Simulation summary

a free-standing (-101) film of 8 cation layers cut from monoclinic (P21/c) HfO2, with 3 HCl taken up on each face per 35 Å² cell / r²SCAN+rVV10 (remark: not checked against measurements; some molecules are loosely bound and turn easily; sensitive to the arrangement of H; the k-mesh can miss a band edge) / ionisation energy (mean of both faces): 7.96 eV / mean electron affinity of the two faces: 3.33 eV / calculated VBM–CBM gap (counting any surface states): 4.63 eV
free-standing (112) slab of tetragonal (P42/nmc) ZrO2 with 7 cation layers, indexed with a = 3.6 Å, b = 3.6 Å, c = 5.2 Å, no adsorbates / one-shot HSE06 on r²SCAN+rVV10 orbitals and geometries (remark: this method missed its lab check; the k-mesh can miss a band edge) / ionization energy from the bulk VBM averaged over both surfaces: 7.89 eV
a free-standing (111) film of 5 cation layers cut from monoclinic (P21/c) Hf0.5Zr0.5O2, Hf and Zr in alternate planes, with 1 × (3 O replaced by 2 N) on each face per 49 Å² cell / one-shot HSE06 on r²SCAN+rVV10 orbitals and geometries (remark: this method missed its lab check; the k-mesh can miss a band edge) / ionisation energy I from bulk E_v at the face with higher E_vac: 7.33 eV / ionization energy (IE) from the bulk VBM to the lower of the two faces' vacuum levels: 7.24 eV